We ran DFT-r2SCAN on the point defect Hg$_\text{Ti}$ in antiferrodistortive SrTiO$_3$ (charge -2, atom: Ti with 6 O at 1.80 to 2.03 Å, 3.9 Å from the defect) and found that its ground-state q$_{Bader}$(Ti) is 2.26 e and its Δq$_{Bader}$(Ti) relative to the pristine bulk is -0.03 e.

When a surface Ti atom (bonded to 6 O; 1.5 Å below the adsorbate-free surface's top heavy atom) beside intact adsorbed Si(nPr)Cl3 on hydroxylated anatase TiO$_2$ (001) facet with 4.7 singly coordinated OH groups per nm² (coverage 0.78 per nm²) is calculated with r2SCAN on r2SCAN+rVV10 geometries (remark: the real surface's full reconstruction is left out), the Bader atomic charge q(Ti) in the electronic ground state is 2.34 e.

When titanium in place of an tungsten atom in amorphous W$_{39}$Si$_{23}$N$_{38}$ (mean over sites) is calculated with DFT-r2SCAN (remark: a learned potential made the glass), the Q$_B$(Ti) is 1.50 e, the volume assigned to titanium by Bader partitioning of the charge density is 9.7 Å³, the magnetic moment per Ti atom is 0 Bohr magnetons and the distance between Ti and the closest atom is 2.03 Å.

We ran DFT-r2SCAN on interstitial Ti in a-SiCN:H with 21 at.% H (charge 0, mean over cells) (remark: the glass is a bond-switching model; the guest binds to a flaw of the glass in some cells) and found that its Bader charge of Ti in the initial state of the migration is 1.88 e, its M$_{tot}$ at the migration IS is 0.0 Bohr magnetons, its first-neighbor distance of Ti at the starting point of the migration path is 1.82 Å and its distortion energy of the amorphous matrix in the initial state of migration is 6.02 eV.

When an Ti atom dissolved interstitially in amorphous Al$_2$O$_3$ (charge 0, mean over cells) is calculated with DFT-r2SCAN (remark: a learned potential made the glass; charge or spin leaves the guest in some cells), the Bader charge of Ti in the initial state of the migration is 1.46 e, the M$_{tot}$ at the migration IS is 2 Bohr magnetons, the first-neighbor distance of Ti at the starting point of the migration path is 2.03 Å and the distortion energy of the amorphous matrix in the initial state of migration is 7.73 eV.

When Be on Si's site next to Ti on Si's site in 4H-SiC (space group P63mc) (4H polytype, charge -2, on the Si site with 4 C at 1.89 to 1.90 Å and the Si site with 4 C at 1.88 to 1.89 Å, atom: Ti with 4 C at 1.93 to 2.09 Å, part of the defect) is calculated with DFT-r2SCAN, the ground-state q$_{Bader}$(Ti) is 1.76 e.

We ran r2SCAN on r2SCAN+rVV10 geometries on a surface Ti atom (bonded to 5 N and H; 0.1 Å below the adsorbate-free surface's top heavy atom) beside the adsorbed product of the step Si2H6 → SiH3* + SiH3* on bare TiN(100) (coverage 0.86 per nm²) (remark: the product may have lower forms) and found that its Bader atomic charge q(Ti) in the electronic ground state is 1.78 e and its final-state Bader charge of Ti, including the core-hole charge is 1.40 e.